Calculated properties

crystal  symmetry  functional  remark  energy of mixing from Ga2NAs and Al2NAs in the P-4m2 structure [meV/atom]
AlGa3N2As2  Fmm2  WC  doubtful: it includes the strain energy of another functional's geometry  -4.311